Calculated properties

r²SCAN gives BiIn2Mg4 (Cmcm, #63) a colour CIELAB (L*) of 87, a colour CIELAB (a*) of 1, a colour CIELAB (b*) of -2 and a colour CIELAB (C*) of 2.
r²SCAN gives Mg4Pt3 (R-3m, #166) a colour CIELAB (L*) of 84, a colour CIELAB (a*) of 2, a colour CIELAB (b*) of 1 and a colour CIELAB (C*) of 2.
r²SCAN gives Ga3Hf3Pd2Rh (P-6, #174) a colour CIELAB (L*) of 78, a colour CIELAB (a*) of 2, a colour CIELAB (b*) of 1 and a colour CIELAB (C*) of 2.
r²SCAN gives La3Pt7Cu2 (R-3m) a colour CIELAB (L*) of 80, a colour CIELAB (a*) of -1, a colour CIELAB (b*) of 3 and a colour CIELAB (C*) of 3.
r²SCAN predicts that SbTa3 (P4/mmm, #123) has a colour CIELAB (L*) of 78, a colour CIELAB (a*) of 0.00, a colour CIELAB (b*) of 3 and a colour CIELAB (C*) of 3.
r²SCAN predicts that Pd4Si (Cmmm, #65) has a colour CIELAB (L*) of 77, a colour CIELAB (a*) of 0.00, a colour CIELAB (b*) of 0.00 and a colour CIELAB (C*) of 0.00.
r²SCAN gives CoNi2Pt (I4/mmm, #139) a colour CIELAB (L*) of 86, a colour CIELAB (a*) of 0.00, a colour CIELAB (b*) of -1 and a colour CIELAB (C*) of 1.
r²SCAN predicts that LuCuIn (P-62m) has a colour CIELAB (L*) of 79, a colour CIELAB (a*) of 0.00, a colour CIELAB (b*) of 4 and a colour CIELAB (C*) of 4.
r²SCAN predicts that Nb2IrGa (Pmmm) has a colour CIELAB (L*) of 77, a colour CIELAB (a*) of 0.00, a colour CIELAB (b*) of -2 and a colour CIELAB (C*) of 2.
r²SCAN predicts that HfIn9La2 (P4/mmm, #123) has a colour CIELAB (L*) of 86, a colour CIELAB (a*) of -1, a colour CIELAB (b*) of 3 and a colour CIELAB (C*) of 3.
r²SCAN predicts that IrRhScSn (I-4m2, #119) has a colour CIELAB (L*) of 74, a colour CIELAB (a*) of 4, a colour CIELAB (b*) of 2 and a colour CIELAB (C*) of 4.
r²SCAN predicts that EuSe3Zr (Pnma, #62) has a colour CIELAB (L*) of 64, a colour CIELAB (a*) of -1, a colour CIELAB (b*) of -7 and a colour CIELAB (C*) of 7.